Simulation summary

According to r²SCAN, a (101̄0) slab of RuTi₅ in P6₃/mmc (9.4 Å film) has a theoretical band-gap energy of 0.00 eV.

At the HSE level, Al₃PdZr₂ in P6₃/mmc shows a theoretical band-gap energy of 0.00 eV.

At the GGA-PBEsol level, a (100) film of Ga₃Pd (about 8 Å thick) shows a theoretical band-gap energy of 0.00 eV.

At the HSE level, a (100) film of La₂Se₅Sn (about 12 Å thick (on the ordered crystal's own axes)) shows a theoretical band-gap energy of 0.00 eV.